{"formula": "adsorbed CHC(O)CCHCHC on Rh(211)", "xc": "rev-vdW-DF2", "Bader net charge Q_ads [e]": -0.99, "adsorption-induced work function change at a coverage of one adsorbate per 1.07 nm² [eV]": -0.31, "highest unscaled harmonic adsorbate frequency ω_max [1/cm]": 3032}